Computed values

rhombohedral La2CoAlO6 [R-3] was studied in MACE-MPA-0 (machine-learned potential), where its atomic volume equals 11.6 A^3/atom.

Within DFT-PBEsol, triclinic CaMgMo2N6 [P1] (remark: doubtful: it relaxed to a cell whose proportions differ from the given one's by over 8%; without LO-TO splitting) is found to have a top zone-centre optical mode of 1425 1/cm.